rev-vdW-DF2 gives near-surface H migration away from the bulk at stepped Ru(10-15) (1.0 H atoms/nm², from its most stable site up to 2.15 Å deep to that on the surface) an effective barrier for the overall process, ZPE not included of 0.25 eV, a ZPE-corrected barrier minus uncorrected barrier of 0.04 eV and a preexponential factor A at 300 °C of 8.4e+12 s⁻¹.
HISS gives interstitial H in amorphous InGaZnO4 of low density (5.24 g/cm³) (168-atom sample no. 4, Fermi level at the conduction band minimum, against ½H2) (remark: a learned potential made the glass; not checked against measurements) a lowest defect formation energy over all sites, charge state +1 of -0.68 eV, a formation energy at the most stable site in charge state -1 (hydride only at charge -1) of 0.06 eV and a minimum E_form over sites (q = -1, hydroxyl next to 2 trapped electrons) of -0.62 eV.
r2SCAN with HSE06 band edges predicts that Na on Al's site in MgAl2O4 spinel (Fd-3m) (remark: a further charge may be stable) has a maximum stable charge state, q_max of 0.00 e and a q_min (lowest stable charge state) of -2 e.
r2SCAN + T-matrix and Boltzmann transport predicts that Ca on Al's site in wurtzite AlN (P63mc) (charge -1, no free-carrier scattering, averaged over directions) (remark: this method missed its lab check on dopants that give free carriers; the defect's scattering is probably a little low) has a κ_lat(300 K) at a defect concentration of 1×10¹⁷ cm⁻³ of 344 W/(m K), a κ_ph (T = 300 K, n_def = 1 × 10¹⁸ cm⁻³) of 335 W/(m K), a k_L (300 K, defect conc. 1e19 cm⁻³) of 284 W/(m K), a κ_latt(300 K) at a defect concentration of 1×10²⁰ cm⁻³ of 162 W/(m K) and a lattice thermal conductivity at 300 K for a defect concentration of 1 × 10²¹ cm⁻³ of 58.8 W/(m K).
DFT-r2SCAN predicts that interstitial H in a non-crystalline In-Ga-Zn mixed oxide (In:Ga:Zn = 5:1:3 by moles of metal) (charge -1, with H bonded to In at 1.88 Å, In at 2.06 Å, and 2.44 Å from the nearest O) (remark: a learned potential made the glass; this method's wavenumbers just missed their lab check) has a highest harmonic vibrational frequency of H of 1363 cm-1 and a Bader charge on H of -0.46 e.
CCSD(T)//ωB97X-D3(BJ) gives the gas-phase DEA reaction NO3 + e⁻ → NO2⁻ + O (parent molecule: the neutral radical of the nitrato ligand) (remark: not checked against measurements) a thermochemical threshold at 0 K of -0.29 eV.
DD-PBE0 on HSE06 geometries gives the arsenic-nitrogen pair (As_Si–N_O) in alpha-quartz silica (P3221, trigonal) (charge +1, spin 1/2, about C1 symmetry, nucleus: O with 2 Si at 1.59 to 1.62 Å, 2.63 Å from the atom with the most spin) an isotropic part of the ¹⁷O hyperfine tensor of -1.60 MHz, an anisotropic ¹⁷O hyperfine coupling constant b (A∥ = a + 2b) of -1.12 MHz, a ¹⁷O quadrupole coupling constant of -5.44 MHz and an atomic spin population (Voronoi partitioning) of 0.004 electrons.
r2SCAN+rVV10 predicts that a Mo atom (in F5Mo; bonded to 5 F, and to 2 O of the surface) of the adsorbed product of the step O-H* + MoF6 → O-MoF5* + HF on hydroxylated monoclinic HfO2(-111), with 2.3 terminal OH and 2.3 bridging OH per nm² (coverage 0.76 per nm²) (remark: the product may have lower forms) has a smallest bonded Mo–F distance of 1.84 Å, a max. Mo-F bond distance of 2.16 Å, a shortest Mo–O_surf bond distance of 1.67 Å, a d_max(Mo–O) to the surface of 2.03 Å and a height above the topmost non-hydrogen atom of the adsorbate-free surface of 0.9 Å.
DFT-HSE06 gives Ga vacancy near the pseudomorphic Al0.5Ga0.5N/GaN(0001) interface (6.0 Å into the Al0.5Ga0.5N from interface 2, the N face, (000-1), of GaN against Al0.5Ga0.5N, at a site bonded to 4 N) (remark: one site in one model; the defect moves or rebonds away from this site; includes a wider rearrangement of the stack; not converged with the cell's size; this method missed its lab check) a disproportionation energy U_eff for 2 D^q → D^(q+1) + D^(q−1), q = +3 of 1.01 eV.
PW6B95-D3(BJ)//ωB97X-D3(BJ) gives the gas-phase insertion MoO2I2 + SiCl2 → MoO2(SiCl2I)I (remark: the same calculation in ωB97M-V missed its lab check on activation energies; a lower saddle may exist) an enthalpy change at 298 K from the separated reactants to the singlet activated complex of step 2 of 2 of -79.7 kJ/mol.
transition-state theory on rev-vdW-DF2//r2SCAN+rVV10 gives the reaction Ru(CO)3(tmm·H)* + H2 → RuH(CO)3(tmm·H)* + H* (with that H on an atom that held the fragment) on β-Si3N4(0001) with 6.0 OH and 6.0 NH per nm², carrying the product of O-H* + Ru(tmm)(CO)3 → O-Ru(CO)3(tmm·H)* (1.50 nm² cell, gas at 10 Pa) (remark: not checked against measurements; the product can fall back, so it assumes a further step that takes 1 s; the slab has a lower form; with estimated vibrations) a log10 of the net rate per site in s⁻¹ at 150 °C, ignoring competing reactions of -10.6, a log10 of the net rate per site in s⁻¹ at 250 °C, ignoring competing reactions of -10.2, a log10 of the net rate per site in s⁻¹ at 350 °C, ignoring competing reactions of -9.9 and a log10 of the net rate per site in s⁻¹ at 450 °C, ignoring competing reactions of -9.7.
RPBE on rescaled rev-vdW-DF2 geometries gives Ag in place of one Al atom 2.3 Å below the Al-terminated θ-CuAl2(001) surface (remark: the same calculation in rev-vdW-DF2 missed its lab check on pure metals) an energy to replace one aluminum atom with silver using the elemental solids as reservoirs of 0.47 eV and a segregation energy relative to the equivalent site 4.7 Å below the surface (negative if this site is favored) of 0.05 eV.
DFT-HSE06 gives an O vacancy with added H near the interface of SiO2 on 4H-SiC(11-20) (0.6 Å into the amorphous SiO2 from interface 1) (remark: one site in one model; the passivant doesn't stay bonded at the defect; not checked against measurements) an energy of the passivation reaction with atoms taken from or returned to H2 molecules, for a Fermi level in the middle of the 4H-SiC band gap (negative when exothermic) of 0.20 eV.
r2SCAN + SOC predicts that koutekite (Cu5As2) (r2SCAN structure, axes c < a < b) has a ρ₀λ product along a (constant mean free path approximation) of 13.2 ×10⁻¹⁶ Ω m², a product of bulk resistivity and electron mean free path for current along b, with constant mean free path of 14.4 ×10⁻¹⁶ Ω m², a ρλ along the c axis at constant λ of 14.6 ×10⁻¹⁶ Ω m² and a ratio λ/⟨σ⟩ of mean free path to direction-averaged conductivity (constant λ) of 14.1 ×10⁻¹⁶ Ω m².
DFT-PBEsol predicts that polar orthorhombic (Pca21) ZrO2 with Ni on 6.25% of the cation sites and compensating vacancies on 3.12% of the O sites (stress-free, one quasi-random Zr30Ni2O62 cell, uniform polarization reversal with the polar and spacer layers swapping roles) (remark: the same calculation in r2SCAN+rVV10 missed its lab check; real films switch at far lower fields) has an ideal coercive field from the steepest point of the switching energy profile, forward of 5.4 MV/cm and a homogeneous-switching coercive field from the path's steepest slope, backward of 4.1 MV/cm.
harmonic transition-state theory on r2SCAN+rVV10//rev-vdW-DF2 predicts that the reaction Al(N(CH3)2)3Cl* → Al(N(CH3)2)3* + Cl* on Al-terminated γ-TiAl(110) (remark: the same calculation in rev-vdW-DF2 missed its lab check on barriers; the slab's lower magnetic state isn't used) has a log10(k_1/s⁻¹), forward step, T = 200 °C of 3.3, a log10(k_1/s⁻¹), forward step, T = 300 °C of 5.1, a log10(k_1/s⁻¹), forward step, T = 400 °C of 6.4 and a log10 of the backward rate constant in site⁻¹ s⁻¹ at 300 °C and unit coverages of 4.7.